First-principles data

We ran r²SCAN+rVV10 on R-3m KNdS2(10-14) on C2/m BaBiO3(010) and found that its interfacial work of separation is 0.95 J/m2, its shortest film–substrate distance is 1.68 Å and its interfacial dipole is -0.01 eV.